Calculated properties

4H-SiC (P6_3mc), complex formed by a P dopant on a Si site and a Si vacancy defect (P_Si–Vac_Si), 4H polytype, charge -2, C1 but nearly Cs symmetry, atom: the defect's P, with 4 C as neighbours
functional: r2SCAN meta-GGA
ωE (stiffest axis, all other atoms clamped): 589 1/cm
Einstein-oscillator wavenumber ν̃_E for one atom vibrating along its second-stiffest axis in an otherwise rigid lattice: 502 1/cm
lowest vibrational wavenumber from the single-atom partial Hessian (all other atoms frozen): 468 1/cm